Simulation summary

crystal, space group, case, method, theoretical electronic band gap [eV], experimental value
Sc2MnRu2Sn, C2/m, -, HISS, 0.00, -
ordered PtI0.5Br1.5, P1, "-3% biaxial strain in the (001) plane, other dimensions held", DFT-PBEsol, 1.05, -
Sr2Cu2InSi, P4mm, -, HSEsol+SOC, 0.00, -
BeZnS2, P3m1, -, DFT-HSE06, 4.19, -
GeSiCSn, P-4m2, -, DFT-HSE06, 0.00, -
Cu4ZrS4, I-42m, -0.8% biaxial strain in the (110) plane, HISS, 3.14, -
Ru5Ni, P-6m2, at 20 GPa, DFT-PBEsol, 0.00, -
Cd3HgSe4, R3m, -, DFT-HSE06, 0.88, -
K2SiN2, I4/mmm, -, DFT-r2SCAN, 1.10, -
ordered In0.4Al0.6As0.2P0.8, R3m, -, DFT-HSE06, 1.98, -
VFeCoSi, F-43m, -, AM05, 0.00, -
WMo2S4Te2, Cm, -1% uniaxial strain along [010], HSE06+D3(BJ), 1.22, -
ZrTaC, P21/m, -, r2SCAN+SOC, 0.00, -
Ti5Ni3, P4/mmm, -, WC, 0.00, -
Hg6ZnS2Se5, R3m, on the lattice of Cd6ZnS2Se5, PBE0, 0.68, -
Si2SeS2, Cc, -, DFT (LDA), 1.82, -
LaGaSe2, Pmn21, -, RS-DDH+SOC, 1.97, -
Ti5NbC3N3, P3m1, -, HISS, 0.00, -
ordered Zn0.25Hg0.75S0.25Se0.25Te0.5, Cm, -, DFT-HSE06, 0.40, -
V2IrC, R3m, "+1% uniaxial strain along [11-20], other dimensions held", DFT-HSE06, 0.00, -
ZnGeO3, R32, -, DFT-r2SCAN, 2.37, -
CdZn2S3, I-4m2, +1.5% biaxial strain in the (001) plane, DFT-PBEsol, 1.57, -
Bi2Ti4O11, C2/m, -, CAM-B3LYP, 6.61, "Bi2Ti4O11 (monoclinic, C2/c): optical gap = 3.24 eV (powder, UV-Vis diffuse reflectance)"
AlNbO4, F-43m, -, TASK, 6.21, -
BaSrBi2S5, Cm, +1.2% shear strain between [100] and [010], DFT-HSE06, 2.02, -
ordered Hf0.5Zr1.5Pd, P4mm, at 4 GPa, DFT-HSE06, 0.00, -
LiScRhAs, F-43m, -, DFT-HSE06, 0.99, -
Ag2GeTe2Se, Cmc21, -, GW (G0W0@r2SCAN), 0.52, -
InGa2Al2P5, I-4m2, on the lattice of InGa2Al2As5, M08-SO, 3.59, -
SnP3, Pmm2, -, DFT-HSE06, 0.00, -
AgIn3Sb2Te2, P-4m2, -, r2SCAN0, 1.29, -
MgZrN2, R-3m, -, r2SCAN-L, 1.26, -